DFT results

When Te<sub>2</sub>As<sub>2</sub>S [R-3m] is calculated with r2SCAN+D3(BJ), the calculated E<sub>g</sub> (direct) is 0.806 eV. When Sc<sub>2</sub>InN<sub>3</sub> [Pmmm] is calculated with HSE06 hybrid DFT, the calculated E<sub>g</sub> (direct) is 1.826 eV. When tetragonal scheelite bismuth vanadate [I4<sub>1</sub>/a] ([001] axis strained uniaxially by -1%) is calculated with r2SCAN meta-GGA, the calculated E<sub>g</sub> (direct) is 2.472 eV. When ordered K<sub>2</sub>NaAs<sub>0.5</sub>Sb<sub>0.5</sub> [P-6m2] is calculated with r2SCAN meta-GGA, the calculated E<sub>g</sub> (direct) is 0.672 eV.